{"compound": "Sr2La3In2TaO12", "space_group": "P21/c, #14", "method": "r2SCAN", "ρ [g cm⁻³]": 6.80, "energy above the convex hull of competing phases [meV/atom]": 53, "cohesive energy (E_coh) [eV per atom]": 6.15}